Simulation summary

hexagonal BaMgOPo (P6_3mc) ((0001)-plane biaxial strain: +1%) was studied in HSE06 hybrid DFT, where its calculated energy gap equals 2.6 eV.